{"formula": "F-covered amorphous SiO2 (4.1 F atoms/nm²)", "case": "ligand transfer F* + SiHCl(CH3)2 → Cl* + SiHF(CH3)2, which hands Cl to a top Si atom (originally bonded to 3 O and 1 F), A = 1.45 nm² per surface cell", "xc": "transition-state theory on HSE06-D3(BJ)//r2SCAN+rVV10", "remark": "r2SCAN+rVV10 missed its lab check on barriers; one patch of a glass that a learned potential made", "log10 of the rate in s⁻¹ at which a free site reacts over the barrier with the gas at 1 Torr, 150 °C": -16.4, "log10 of the rate in s⁻¹ at which a free site reacts over the barrier with the gas at 1 Torr, 250 °C": -13.2, "log10 of the rate in s⁻¹ at which a free site reacts over the barrier with the gas at 1 Torr, 350 °C": -11.0, "log10 of the unimolecular rate constant in s⁻¹ at 150 °C, adsorbed state to transition state": -10.3, "log10 of the unimolecular rate constant in s⁻¹ at 250 °C, adsorbed state to transition state": -6.1, "log10 of the unimolecular rate constant in s⁻¹ at 350 °C, adsorbed state to transition state": -3.2}
{"formula": "alpha-AlF3 (01-12), 6-fold coordinated site", "case": "ligand transfer F* + AlCl(CH3)2 → Cl* + AlF(CH3)2, which hands Cl to a top Al atom (originally bonded to 6 F), A = 1.92 nm² per surface cell", "xc": "ωB97M-V//r2SCAN+rVV10", "remark": "not checked against measurements", "initial-state adsorption energy E_ads (negative values indicate binding) [eV]": -2.29, "ΔE (separated reactants → separated products) [eV]": 0.10, "reaction energy before product desorption, relative to the separated reactants [eV]": -2.69, "E_des of the gaseous product [eV]": 2.79}
{"formula": "one added water molecule (whole or as two hydroxyls) in amorphous Ga-Zn oxide (Ga:Zn = 1:1)", "case": "at a site beside a void where it rests at charge 0 as two hydroxyls, with O bonded to Ga at 1.85 Å, Zn at 1.99 Å, Zn at 2.49 Å, and O bonded to Ga at 1.98 Å, Zn at 2.01 Å, Zn at 2.09 Å, Fermi level at the conduction band minimum, against water vapour", "xc": "HSE06 (relaxed in HSE06)", "remark": "a learned potential made the glass; not checked against measurements, and a related check on crystals missed; without dispersion; one site in one model; includes a lasting rearrangement of the glass", "formation energy at charge 0 [eV]": -0.77}
{"formula": "polar orthorhombic (Pca21) ZrO2 with Y on 12.5% of the cation sites and compensating vacancies on 3.12% of the O sites", "case": "(111) thin film under +2% biaxial strain, one quasirandom Zr28Y4O62 supercell", "xc": "r2SCAN+rVV10", "remark": "the polar phase is strongly distorted; a more distorted form of the stress-free polar phase is lower", "mass density ρ [g/cc]": 5.716, "effective frequency of the polar phonons [1/cm]": 235}
{"formula": "gas-phase reaction Ta(NMe2)5 + NH3 → Ta(NH2)(NMe2)4 + HNMe2", "xc": "ωB97M(2)//PBE0-D3(BJ)", "remark": "not checked against measurements; the barrier from the reactants' complex may be much higher", "enthalpy of activation at 298 K (one step, relative to separated reactants) [kJ/mol]": 16.4}
{"formula": "O/TiN(111) (1 ML in bulk-continuation N sites, 1/3 of the O present as OH)", "case": "N atom (in C8H27MoN4; bonded to H, 2 C and Mo; donating 2 H bonds to O; one of 3 alike) of reacted Mo(NMe2)4 (turned into C8H27MoN4 (with H3 from the slab, on O)), θ = 1.08 nm⁻²", "xc": "RPBE ΔSCF on r2SCAN+rVV10 geometries", "remark": "its lab check passed, but had no case like this; an idealized termination; other products may be lower; the hole is probably overscreened in this small cell", "E_B(N 1s) (E_F = 0, calibrated to one experimental line) [eV]": 400.39, "N 1s relative binding energy (substrate line set to zero) [eV]": 3.17}
{"formula": "TiN(001)/a-Al2O3/TiN(001) (+5.2 O/nm²)", "case": "interstitial O (2.1 Å into the amorphous Al2O3 from the electrode's outer plane; nearest its centre are O at 0.0 Å, Al at 1.9 Å and Ti at 1.9 Å) in a stack", "xc": "PBEsol on r2SCAN geometries", "remark": "atoms' shifts narrowly missed their lab check; one small model of the interface; the stack has a lower, rebuilt form; includes a wider rearrangement of the stack; atoms move off their sites", "defect-induced initial-state O 1s CLS of a single atom at 3.0 Å from the centre of the defect [eV]": 0.64, "defect-induced N 1s XPS binding energy shift in the initial-state approximation, averaged over 2 atoms located 3.1 Å from the center of the defect [eV]": -0.51, "defect-induced initial-state O 1s CLS of a single atom at 3.1 Å from the centre of the defect [eV]": -0.02, "defect-induced ΔE_B(O 1s) (initial state, one atom 3.2 Å from the defect center, 3rd highest of 3 distinct values there) [eV]": -0.42, "initial-state O 1s core-level shift (CLS) in binding energy due to the defect for a single atom at 3.2 Å from its centre (2nd highest in value of 3 inequivalent sites there) [eV]": 0.09, "initial-state ΔBE(O 1s) due to the defect (single atom, highest ΔBE of 3 site types 3.2 Å from defect center) [eV]": 0.19}
{"formula": "InGaZnO4 quenched into the amorphous state at 270 K ps⁻¹", "case": "O atom (bonded to 3 Ga and 1 Zn; 3.04 Å from the defect) at an O vacancy holding one H (charge -1; as H on metal; the missing O was bonded to 1 In and 3 Zn; nearest metals In at 1.6 Å, In at 1.8 Å, Zn at 2.0 Å, Zn at 3.6 Å and In at 3.9 Å)", "xc": "DFT-r2SCAN", "remark": "such values missed their lab check; a learned potential made the glass; metals trap two of the electrons, and in HSE06 such forms are almost never as stable as charge +1; includes a lasting rearrangement of the glass", "¹⁷O quadrupolar coupling constant C_Q [MHz]": -3.38, "asymmetry η_Q of the quadrupole coupling tensor": 0.29}
{"formula": "outward migration of atomic hydrogen at the silicon-terminated (011) surface of IrSi", "case": "axes b < a < c, 1.3 H atoms/nm², from its most stable site 2.15 to 4.3 Å deep to that up to 2.15 Å deep", "xc": "r2SCAN+rVV10 on rescaled rev-vdW-DF2 geometries", "remark": "not checked against measurements; a whole plane shifted sideways, so it may depend on the slab's size", "overall barrier height excluding zero-point energy [eV]": 0.35}
{"formula": "ion-pair production in the gas phase (e + TaClBr2 → TaBr2⁺ + Cl⁻ + e)", "xc": "PBE0-D3(BJ)//ωB97X-D3(BJ)", "remark": "not checked against measurements; a ground state's spin is unsure", "thermodynamic threshold (T = 0 K) [eV]": 8.79}
{"formula": "clean ruthenium (0001) surface", "case": "reaction RuO4 → RuO3* + O* at a full inhibitor layer of ethanethiol (bound by EtSH → C2H5S* + ½ H2; 6.3 per nm²), less one molecule per cell,, slab cell with a surface area of 1.57 nm²", "xc": "r2SCAN+rVV10", "remark": "not checked against measurements; an unconfirmed saddle; the inhibitors move aside, over an unknown barrier", "apparent activation energy relative to the separated reactants [eV]": -2.95, "activation barrier from the adsorbed state [eV]": 0.37, "ΔE‡ shift of the TS level by the inhibitor (inhibited − uninhibited, best site on each) [eV]": 2.32}
{"formula": "gaseous Ta(NtBu)H2", "case": "name: (tert-butylimido)dihydridotantalum", "xc": "binary-encounter-Bethe (BEB) theory on Hartree-Fock orbitals with an ωB97M-V threshold", "remark": "not checked against measurements; Hartree-Fock's electronic state may differ from DFT's", "electron collisional ionisation rate coefficient in a Maxwellian plasma with kT_e = 2 eV [m³/s]": 6.9e-16, "electron collisional ionisation rate coefficient in a Maxwellian plasma with kT_e = 3 eV [m³/s]": 4.6e-15, "electron collisional ionisation rate coefficient in a Maxwellian plasma with kT_e = 5 eV [m³/s]": 2.7e-14, "electron collisional ionisation rate coefficient in a Maxwellian plasma with kT_e = 10 eV [m³/s]": 1.3e-13}